Relaxed structures from a DFT study of the etch step (*N)3SiF + HF(g) + HF(g) → (*N)2SiF2 + *NH + HF(g) (HF breaking the Si-N back bond, with a second HF as the proton's relay) on amorphous Si3N4 with 4.3 NH2 and 4.3 NH per nm²

They can include metastable forms, forms that only their symmetry keeps from distorting, and reference structures, such as a clean host or a free molecule. Many lattices were held, and may come from another functional. Learned potentials proposed many of the starting structures, and made any amorphous part.

A slab (3 F, 28 H, 45 N and 31 Si atoms), relaxed in r2SCAN+rVV10 with the first 39 atoms held:
107
Lattice="10.7284 0 0 0.5929 10.8538 0 0 0 22.5" pbc="T T F"
H 2.188 4.547 6
H 5.754 2.33 6.18
H 10.494 4.261 6.169
H 3.997 7.335 6.398
H 6.981 8.052 6.418
H 3.483 2.948 6.589
H 6.258 10.457 6.727
H 5.228 4.859 6.786
Si 1.007 4.577 6.898
H 1.956 8.568 7.009
H 10.335 1.802 7.179
N 3.734 6.919 7.282
Si 5.192 1.868 7.478
N 3.711 2.662 7.536
N 8.811 6.255 7.483
H 2.967 10.382 7.474
N 5.474 0.144 7.553
H 8.732 0.884 7.606
H 11.187 8.916 7.608
N 0.959 6.191 7.706
Si 7.428 7.49 7.714
N 8.138 0.096 7.828
Si 4.791 5.75 7.882
Si 2.231 7.385 7.867
N 10.335 8.554 8.019
N 1.193 3.546 8.275
Si 10.277 6.88 8.401
N 3.258 10.443 8.433
Si 10.619 2.415 8.501
N 6.178 6.616 8.522
Si 6.697 0.455 8.707
N 6.376 2.136 8.839
Si 2.889 3.427 8.774
Si 9.291 9.658 8.783
Si 8.696 4.95 8.914
N 7.897 8.588 8.904
N 9.094 3.269 8.985
N 3.942 4.813 9.137
N 2.371 7.853 9.543
N 0.534 1.127 9.549
Si 2.252 0.798 9.606
Si 3.477 9.255 9.636
Si 7.497 3.032 9.839
N 9.796 5.973 9.783
N 7.271 4.741 9.881
N 3.071 2.257 9.995
N 4.978 8.656 10.022
Si 6.644 8.918 10.036
Si 6.428 6.2 10.217
N 7.102 10.532 10.339
N 9.64 10.507 10.318
Si 3.919 5.094 10.824
N 3.378 10.565 10.831
Si 10.518 0.252 10.879
Si 1.966 7.058 11.105
N 7.01 7.601 11.11
N 5.011 6.277 11.229
N 2.291 5.339 11.268
Si 10.019 5.753 11.441
N 7.799 2.478 11.462
Si 8.416 10.329 11.524
Si 3.661 2.455 11.612
N 4.625 3.8 11.612
Si 4.76 7.929 11.636
N 0.968 9.682 11.622
N 10.516 4.121 11.793
N 11.109 7.052 11.771
N 3.062 7.977 12.135
N 4.76 1.276 12.197
N 10.48 1.36 12.233
Si 4.458 10.702 12.176
Si 9.427 2.789 12.277
Si 1.432 4.264 12.381
Si 10.618 8.573 12.442
N 8.944 8.846 12.361
H 5.097 3.998 12.495
N 8.685 5.994 12.474
Si 6.479 1.779 12.556
N 2.214 2.701 12.565
Si 7.894 7.492 12.582
N 5.274 9.284 12.604
Si 2.148 9.303 12.815
N 7.393 0.388 12.899
Si 1.229 1.436 13.156
H 8.627 5.348 13.255
N 2.958 10.829 13.322
H 5.694 9.278 13.535
H 7.756 10.691 13.728
N 6.189 2.885 13.828
N 9.099 3.169 13.933
N 0.879 8.809 13.873
N 1.356 4.84 14
N 7.069 7.476 14.058
H 7 3.342 14.228
H 1.117 5.81 14.155
H 2.773 0.023 14.304
H 9.905 3.617 14.367
H 8.834 2.378 14.512
H 5.535 2.568 14.535
H 6.797 6.61 14.495
H 2.089 4.549 14.634
F 0.857 1.669 14.68
H 0.943 8.213 14.685
H 6.929 8.286 14.656
F 6.46 10.043 15.035
H 5.481 10.632 15.253
F 3.926 0.338 15.359

A slab (2 F, 27 H, 45 N and 31 Si atoms), relaxed in r2SCAN+rVV10 with the first 39 atoms held:
105
Lattice="10.7284 0 0 0.5929 10.8538 0 0 0 22.5" pbc="T T F"
H 2.188 4.547 6
H 5.754 2.33 6.18
H 10.494 4.261 6.169
H 3.997 7.335 6.398
H 6.981 8.052 6.418
H 3.483 2.948 6.589
H 6.258 10.457 6.727
H 5.228 4.859 6.786
Si 1.007 4.577 6.898
H 1.956 8.568 7.009
H 10.335 1.802 7.179
N 3.734 6.919 7.282
Si 5.192 1.868 7.478
N 3.711 2.662 7.536
N 8.811 6.255 7.483
H 2.967 10.382 7.474
N 5.474 0.144 7.553
H 8.732 0.884 7.606
H 11.187 8.916 7.608
N 0.959 6.191 7.706
Si 7.428 7.49 7.714
N 8.138 0.096 7.828
Si 4.791 5.75 7.882
Si 2.231 7.385 7.867
N 10.335 8.554 8.019
N 1.193 3.546 8.275
Si 10.277 6.88 8.401
N 3.258 10.443 8.433
Si 10.619 2.415 8.501
N 6.178 6.616 8.522
Si 6.697 0.455 8.707
N 6.376 2.136 8.839
Si 2.889 3.427 8.774
Si 9.291 9.658 8.783
Si 8.696 4.95 8.914
N 7.897 8.588 8.904
N 9.094 3.269 8.985
N 3.942 4.813 9.137
N 2.371 7.853 9.543
Si 2.256 0.785 9.637
N 0.539 1.15 9.578
Si 3.499 9.254 9.626
Si 7.468 3.048 9.833
N 9.809 5.969 9.785
N 7.273 4.751 9.869
N 3.06 2.263 10.001
N 4.998 8.622 9.991
Si 6.661 8.91 10.052
Si 6.442 6.205 10.21
N 9.663 10.443 10.302
N 7.116 10.531 10.346
Si 3.937 5.089 10.831
N 3.446 10.549 10.827
Si 10.496 0.292 10.884
Si 1.995 7.065 11.133
N 7.102 7.565 11.079
N 5.031 6.284 11.246
N 2.324 5.326 11.346
Si 10.074 5.772 11.44
N 7.704 2.561 11.472
Si 8.443 10.327 11.514
Si 3.708 2.441 11.583
N 4.693 3.781 11.555
Si 4.713 7.935 11.6
N 0.992 9.795 11.712
N 10.539 4.124 11.794
N 0.406 7.096 11.76
N 4.795 1.262 12.19
N 10.199 1.397 12.151
N 3.062 8.025 12.151
Si 4.508 10.659 12.21
Si 9.345 2.872 12.255
Si 1.444 4.176 12.424
N 8.99 8.872 12.419
Si 6.467 1.801 12.55
H 5.129 3.99 12.452
N 8.77 6.023 12.517
Si 7.952 7.505 12.547
Si 10.684 8.615 12.465
N 5.406 9.237 12.51
N 2.332 2.667 12.644
N 7.406 0.41 12.882
Si 2.209 9.431 12.883
H 10.153 0.917 13.043
H 8.649 5.343 13.261
N 3.226 10.733 13.437
H 5.75 9.056 13.451
H 7.913 10.717 13.727
Si 2.239 1.484 13.897
N 6.175 2.859 13.863
N 9.057 3.258 13.924
N 0.935 8.828 13.91
N 1.287 4.742 14.05
N 7.054 7.586 14.034
H 0.819 5.632 14.173
H 6.921 3.414 14.256
H 6.484 6.778 14.26
H 9.928 3.571 14.354
H 8.687 2.503 14.492
H 5.427 2.648 14.509
H 2.118 4.717 14.63
H 1.068 8.132 14.631
F 0.856 1.52 14.676
H 7.616 7.817 14.845
F 3.298 1.923 15.019

A slab (3 F, 28 H, 45 N and 31 Si atoms), relaxed in r2SCAN+rVV10 with the first 39 atoms held:
107
Lattice="10.7284 0 0 0.5929 10.8538 0 0 0 22.5" pbc="T T F"
H 2.188 4.547 6
H 5.754 2.33 6.18
H 10.494 4.261 6.169
H 3.997 7.335 6.398
H 6.981 8.052 6.418
H 3.483 2.948 6.589
H 6.258 10.457 6.727
H 5.228 4.859 6.786
Si 1.007 4.577 6.898
H 1.956 8.568 7.009
H 10.335 1.802 7.179
N 3.734 6.919 7.282
Si 5.192 1.868 7.478
N 3.711 2.662 7.536
N 8.811 6.255 7.483
H 2.967 10.382 7.474
N 5.474 0.144 7.553
H 8.732 0.884 7.606
H 11.187 8.916 7.608
N 0.959 6.191 7.706
Si 7.428 7.49 7.714
N 8.138 0.096 7.828
Si 4.791 5.75 7.882
Si 2.231 7.385 7.867
N 10.335 8.554 8.019
N 1.193 3.546 8.275
Si 10.277 6.88 8.401
N 3.258 10.443 8.433
Si 10.619 2.415 8.501
N 6.178 6.616 8.522
Si 6.697 0.455 8.707
N 6.376 2.136 8.839
Si 2.889 3.427 8.774
Si 9.291 9.658 8.783
Si 8.696 4.95 8.914
N 7.897 8.588 8.904
N 9.094 3.269 8.985
N 3.942 4.813 9.137
N 2.371 7.853 9.543
N 0.551 1.135 9.549
Si 2.275 0.797 9.612
Si 3.48 9.261 9.633
Si 7.493 3.038 9.834
N 9.804 5.957 9.782
N 7.268 4.742 9.88
N 3.084 2.265 10
N 4.976 8.632 9.991
Si 6.632 8.926 10.032
Si 6.421 6.205 10.218
N 7.105 10.537 10.339
N 9.649 10.543 10.303
Si 3.916 5.093 10.826
N 3.437 10.568 10.807
Si 10.547 0.242 10.874
Si 1.962 7.063 11.117
N 7.008 7.609 11.098
N 5.006 6.282 11.241
N 2.297 5.332 11.308
Si 10.009 5.756 11.447
N 7.81 2.492 11.477
Si 8.433 10.342 11.499
Si 3.672 2.452 11.62
N 4.659 3.791 11.589
Si 4.715 7.945 11.612
N 0.976 9.664 11.592
N 10.495 4.119 11.842
N 11.101 7.044 11.763
N 3.043 7.994 12.14
N 4.753 1.271 12.249
N 10.526 1.35 12.238
Si 9.469 2.74 12.203
N 8.964 8.872 12.333
Si 4.392 10.7 12.263
Si 1.43 4.257 12.431
N 8.654 6.01 12.442
Si 10.637 8.573 12.425
H 5.094 4.034 12.474
Si 7.912 7.53 12.533
Si 6.457 1.787 12.563
N 2.245 2.711 12.589
N 5.269 9.277 12.59
Si 2.141 9.351 12.846
N 7.409 0.404 12.893
Si 1.322 1.377 13.179
H 8.601 5.497 13.321
N 2.946 10.827 13.307
H 5.778 9.094 13.455
H 7.846 10.662 13.698
N 6.228 2.854 13.872
N 0.852 8.821 13.864
N 9.16 2.869 14.009
N 1.256 4.783 14.045
N 7.087 7.7 14.043
H 6.794 3.631 14.191
H 8.62 2.059 14.32
H 0.648 5.551 14.309
H 5.409 2.725 14.449
H 8.7 3.754 14.404
H 6.597 6.864 14.352
H 10.074 2.809 14.473
H 0.886 8.179 14.644
F 0.845 1.707 14.676
H 2.029 4.694 14.69
H 7.757 7.91 14.78
F 8.075 4.957 14.977
H 9.065 5.902 15.239
F 9.783 6.591 15.284

A slab (3 F, 28 H, 45 N and 31 Si atoms), relaxed in r2SCAN+rVV10 with the first 39 atoms held:
107
Lattice="10.7284 0 0 0.5929 10.8538 0 0 0 22.5" pbc="T T F"
H 2.188 4.547 6
H 5.754 2.33 6.18
H 10.494 4.261 6.169
H 3.997 7.335 6.398
H 6.981 8.052 6.418
H 3.483 2.948 6.589
H 6.258 10.457 6.727
H 5.228 4.859 6.786
Si 1.007 4.577 6.898
H 1.956 8.568 7.009
H 10.335 1.802 7.179
N 3.734 6.919 7.282
Si 5.192 1.868 7.478
N 3.711 2.662 7.536
N 8.811 6.255 7.483
H 2.967 10.382 7.474
N 5.474 0.144 7.553
H 8.732 0.884 7.606
H 11.187 8.916 7.608
N 0.959 6.191 7.706
Si 7.428 7.49 7.714
N 8.138 0.096 7.828
Si 4.791 5.75 7.882
Si 2.231 7.385 7.867
N 10.335 8.554 8.019
N 1.193 3.546 8.275
Si 10.277 6.88 8.401
N 3.258 10.443 8.433
Si 10.619 2.415 8.501
N 6.178 6.616 8.522
Si 6.697 0.455 8.707
N 6.376 2.136 8.839
Si 2.889 3.427 8.774
Si 9.291 9.658 8.783
Si 8.696 4.95 8.914
N 7.897 8.588 8.904
N 9.094 3.269 8.985
N 3.942 4.813 9.137
N 2.371 7.853 9.543
Si 2.265 0.794 9.617
N 0.545 1.138 9.556
Si 3.489 9.263 9.63
Si 7.498 3.028 9.844
N 9.798 5.966 9.791
N 7.272 4.741 9.888
N 3.075 2.265 10.001
N 4.98 8.626 10
Si 6.64 8.918 10.041
Si 6.427 6.202 10.22
N 7.101 10.533 10.341
N 9.644 10.53 10.306
Si 3.933 5.097 10.821
N 3.432 10.56 10.808
Si 10.532 0.251 10.884
Si 1.953 7.087 11.101
N 7.033 7.593 11.101
N 5.01 6.289 11.247
N 2.301 5.349 11.272
N 7.792 2.459 11.461
Si 9.999 5.765 11.455
Si 8.426 10.345 11.506
Si 3.673 2.45 11.617
N 4.637 3.799 11.607
Si 4.7 7.948 11.62
N 0.976 9.659 11.579
N 11.108 7.04 11.783
N 10.497 4.129 11.856
N 4.742 1.271 12.244
N 3.03 7.985 12.156
N 10.5 1.345 12.254
Si 9.422 2.745 12.327
Si 1.432 4.231 12.279
N 8.963 8.873 12.349
Si 4.38 10.708 12.268
Si 10.635 8.584 12.432
H 5.136 4.001 12.474
N 8.67 6.006 12.502
Si 7.919 7.524 12.545
Si 6.463 1.78 12.564
N 2.218 2.72 12.569
N 5.252 9.277 12.597
N 7.386 0.385 12.896
Si 2.128 9.369 12.851
Si 1.279 1.39 13.191
N 2.928 10.846 13.306
H 8.902 5.659 13.437
H 5.771 9.107 13.457
H 7.915 10.69 13.742
N 6.196 2.903 13.829
H 1.907 5.957 13.921
N 0.847 8.835 13.867
N 9.056 2.996 13.977
N 1.491 5.024 13.958
N 7.086 7.69 14.054
H 7.057 3.25 14.248
H 0.511 5.164 14.397
H 6.577 6.873 14.374
H 5.491 2.659 14.512
H 9.407 3.822 14.46
H 9.129 2.181 14.571
H 2.038 4.463 14.61
F 0.882 1.803 14.681
H 0.855 8.289 14.724
H 7.69 7.993 14.811
F 9.934 5.486 14.998
H 10.634 6.419 15.758
F 0.551 7.056 16.156
